Calculated properties

- PtAu8 (I4/mmm), (0 0 1) face, film thickness 8.1 Å: EAM (force field) surface energy 1.10 J/m²
- Zr3Nb2N5 (C2/m), (100) surface, 18.4 Å film: PBEsol surface energy 2.75 J/m²
- LaCuO3 (Ama2), (010) surface, 6.3 Å film: MACE-MPA-0 (machine-learned potential) surface energy 0.96 J/m²
- Sr4ZnIn3 (P4/mmm), (1 1 0) face, film thickness 11.1 Å: SOGGA (remark: doubtful: it includes the strain energy of another functional's geometry) surface energy 0.57 J/m²
- FePd3Cu (Cmcm), (1 0 0) face, film thickness 3.9 Å: LDA+SOC (remark: doubtful: it includes the strain energy of another functional's geometry) surface energy 2.14 J/m²
- Au3In4Sb2 (Immm), (0 1 0) face, film thickness 7.0 Å: mBEEF (remark: doubtful: it includes the strain energy of another functional's geometry) surface energy 0.48 J/m²
- SrRhAuGa2 (P4/nmm), (1 1 0) face, film thickness 6.5 Å: r2SCAN surface energy 1.11 J/m²
- La3B2N4 (Immm), (100) surface, 5.4 Å film: SevenNet-0 (machine-learned potential) (remark: doubtful: the cells may differ in a second way, such as a distortion that only some of them made, so their differences needn't come from the stated change) surface energy 0.96 J/m²
- HfZr4N (P-1), (1 1 0) face, film thickness 11.1 Å: PET-OMAD-S (machine-learned potential) surface energy 1.77 J/m²
- BeZn3S2Se2 (R3m), (11-20) face, film thickness 3.8 Å: SevenNet-0 (machine-learned potential) surface energy 0.29 J/m²
- Mg6SSe5 (C2/m), (0 1 0) face, film thickness 17.2 Å: SCAN (remark: doubtful: it includes the strain energy of another functional's geometry) surface energy 0.80 J/m²
- HfAuZn4 (P6/mmm), (11-20) face, film thickness 8.6 Å: HSE06 (remark: doubtful: it includes the strain energy of another functional's geometry) surface energy 1.28 J/m²
- Pd5CuIn4 (P4/mmm), (1 1 0) face, film thickness 9.1 Å: HSE06 (remark: doubtful: it includes the strain energy of another functional's geometry) surface energy 0.95 J/m²
- Au3Ag (P-6m2), (11-20) face, film thickness 8.6 Å: PET-OMat-S (machine-learned potential) surface energy 0.82 J/m²
- Zr3Ru2NiGa3 (P-62m), (10-10) face, film thickness 6.1 Å: PET-OMat-S (machine-learned potential) surface energy 1.78 J/m²
- YCu4 (I4/mmm), (0 0 1) face, film thickness 8.9 Å: LDA (remark: doubtful: it includes the strain energy of another functional's geometry) surface energy 1.42 J/m²
- Ca2Ni2GaC (Immm), (1 0 0) face, film thickness 4.0 Å: r2SCAN surface energy 1.32 J/m²
- BaZnIn (C2/m), (010) surface, 5.0 Å film: r2SCAN (remark: doubtful: it includes the strain energy of another functional's geometry) surface energy 0.55 J/m²
- MgNiSn2 (Cmmm), (100) surface, 9.2 Å film: GAM (remark: doubtful: it includes the strain energy of another functional's geometry) surface energy 0.61 J/m²
- SrLa4Se5 (I4/mmm), (1 1 0) face, film thickness 9.1 Å: PET-OMat-S (machine-learned potential) surface energy 0.41 J/m²
- Pd2Au3Sn2 (C2/m), (0 1 0) face, film thickness 7.0 Å: HSE12s (remark: doubtful: it includes the strain energy of another functional's geometry) surface energy 0.95 J/m²
- Hf6CN5 (C2/m), (100) surface, 20.3 Å film: MACE-MPA-0 (machine-learned potential) surface energy 1.27 J/m²
- CsMgBr3 (P63/mmc), (10-10) face, film thickness 13.1 Å: MS-PBEl surface energy 0.07 J/m²
- LaRh6In5 (Cmmm), (0 1 0) face, film thickness 6.8 Å: PBEsol surface energy 1.44 J/m²